Simulation summary

crystal, case, method, remark, C_Q(¹⁷O) [MHz]
a-InGaZnO₄ cooled at a rate of 270 × 10¹² K/s, "O atom (bonded to 2 In and 1 Ga; 3.21 Å from the defect) at interstitial H (charge -1; as H on metal; nearest metals Ga at 1.7 Å, Zn at 1.8 Å, Zn at 2.6 Å, In at 3.0 Å and Ga at 3.1 Å)", HSE06 on r2SCAN geometries, such values missed their lab check; a learned potential made the glass; usually not the lowest form at this charge, 5.35